r²SCAN+rVV10 predicts that CsYSe2 (P63/mmc) has an atomic volume of 31.9 Å^3/atom.
r²SCAN predicts that FeAlO(PO₄) (C2/m) has a magnetization M of 0.00 μB/atom.